Simulation summary

compound  space group  theory  result
NaBiMoReO8  I-4  HSE06  calculated E$_{g}$ 1.63 eV
Rb$_{2}$LaCeSe$_{4}$  P2/m, #10  r2SCAN+rVV10  rubidium 4p occupation number per atom 6.0; DOS-weighted average of E − E$_{VBM}$ over occupied Rb 4p states -11.57 eV; lanthanum 5d occupation number per atom 1.7; lanthanum 4f occupation number per atom 0.2; DOS-weighted average of E − E$_{VBM}$ over occupied La 4f states -2.04 eV; cerium 5d occupation number per atom 1.7
HfAgAu$_{2}$  Fm-3m, #225  r2SCAN  hafnium 5d occupation number per atom 3.2; DOS-weighted average of E − E$_{F}$ over occupied Hf 5d states -2.97 eV; silver 4d occupation number per atom 9.8; DOS-weighted average of E − E$_{F}$ over occupied Ag 4d states -4.88 eV; gold 5d occupation number per atom 9.6; DOS-weighted average of E − E$_{F}$ over occupied Au 5d states -5.16 eV
Ni$_{2}$PtCu$_{5}$  I4/mmm, #139  r2SCAN  bulk modulus B 191 GPa
ZrAuZn  P6$_{3}$/mmc, #194  r2SCAN  magnitude of C$_{Q}$(Zn) 19.6 MHz; Zn NQR frequency ν$_{NQR}$ (highest line) 5.87 MHz
TiNbSn$_{4}$  I4/mcm, #140  r2SCAN  L* (CIELAB colour) 75; colour parameter a* 0.00; yellowness (b*) 0.00; chroma C* 0.00
LiV$_{2}$B$_{6}$  P6/mmm, #191  r2SCAN  Drude plasma frequency 4.20 eV; root-mean-square Fermi velocity 4.28 ×10⁵ m/s; ρλ 12.6 ×10⁻¹⁶ Ω m²; smallest principal plasma frequency 2.96 eV; largest intraband plasma frequency 4.70 eV; resistivity × MFP along the best axis 10.3 ×10⁻¹⁶ Ω m²
AlSnS$_{2}$  I4/mcm, #140  r2SCAN  DOS(E$_{F}$) (with SOC) 0.31 per eV per atom
La$_{4}$CoPd$_{3}$  Pmm2, #25  r2SCAN  average partial charge on lanthanum by Bader partitioning 1.28 e; average partial charge on cobalt by Bader partitioning -1.12 e; average partial charge on palladium by Bader partitioning -1.34 e
AcMgIO$_{6}$  P312, #149  r2SCAN shifted to the HSE06 gap  lowest photon energy with direct absorption coefficient α$_{dir}$ ≥ 1 μm⁻¹ 5.29 eV; calculated onset energy in excess of the band gap E$_{g}$ 0.73 eV; lowest photon energy with direct absorption coefficient α$_{dir}$ ≥ 10 μm⁻¹ 5.61 eV; direct optical absorption coefficient α at λ = 589 nm 0.00 per μm; limiting efficiency of a 0.5-micrometre-thick solar cell based on the direct absorption spectrum 0.0 %
GaNbO4  C2/m  r2SCAN  oxygen 2p occupation number per atom 4.9; DOS-weighted average of E − E$_{VBM}$ over occupied O 2p states -2.12 eV
Sr$_{2}$ScO$_{3}$I  P4/nmm, #129  r2SCAN+rVV10 shifted to the HSE06 gap  ordinary refractive index at 589 nm 2.00; n$_{c}$(589 nm) 2.03
La$_{2}$ScTiO$_{6}$  P2$_{1}$/c, #14  HSE06  calculated minimum direct energy gap 2.26 eV
ScRuGe  P-62m, #189  r2SCAN  average Bader volume of Sc 10.3 Å^3; average Bader volume of Ru 19.9 Å^3; average Bader volume of Ge 18.1 Å^3
Au$_{2}$InTe$_{3}$  Cc, #9  r2SCAN+rVV10  ρ × λ (worst axis) 42.0 ×10⁻¹⁶ Ω m²
KAgZnBr4  P21/m  r2SCAN+rVV10  hole effective mass along b 0.79 mₑ; effective mass of holes in the c direction 27 mₑ